Computed values

Rb2Hf3OF12 (R-3m), at 300 K by r²SCAN -> phonon thermal conductivity 1.2 W/(m K), lattice thermal conductivity without isotope scattering 1.2 W/(m K), phonon thermal conductivity for a grain size of 100 nm 1.1 W/(m K), lattice contribution to the thermal diffusivity 0.50 mm²/s, constant-volume volumetric heat capacity ρc_v 2.46 MJ/(m³ K), specific-heat-weighted anharmonic phonon linewidth in percent of frequency 3.2
La2Hf2O7 (Cmc21) by r²SCAN -> largest longitudinal piezoelectric stress constant 1.99 C m⁻², max. longitudinal piezo coefficient d 17.9 pC/N, maximum shear piezoelectric coefficient d 33.9 pC/N, absolute hydrostatic piezoelectric constant d_h 23.5 pC/N, piezoelectric voltage constant g_33 maximized over crystal orientation 59.0 mV m/N, largest squared thickness coupling factor 9.3 %